Simulation summary

Formula, Symmetry, Case, Functional, Remark, Result
BiAsSe2Te, -, 2D sheet, PBE, -, mean distance to the nearest neighbour 2.825 Å; height between the outermost atoms 7.066 Å; lattice constant a 4.078 Å; mean distance from the As site to its 6 nearest neighbours 2.848 Å
SnTlZn2Ti12, #187, -, r2SCAN, -, density of states within about 0.4 eV of the Fermi level 1.059 states/eV per atom
CdZn2In2O6, R3m, +1.6% biaxial strain in the (11-20) plane, PBEsol, -, "energy relative to the unstrained cell 3.446 meV/atom; mean in-plane stress, positive in tension 2.744 GPa"
ZnCd3S3Se, #44, -, r2SCAN, -, energy of formation -0.83 eV per atom
purple plague (gold dialuminide), #225, -1% uniaxial strain along [111], r2SCAN, without LO-TO splitting, top optical phonon 267 cm⁻¹
TiSi2O6, C2, -, HSE06, -, calculated band gap 6.10 eV
Co3PtPd2O6, #12, at 10 GPa, PBE, -, volume 10.1 Å³ per atom
Ni4Pt2FeMn, #12, -, RPBE, -, density of states within about 0.2 eV of the Fermi level 0.712 states/eV per atom; spin polarisation near the Fermi level -43.68 %; largest spin moment on one atom 3.477 μB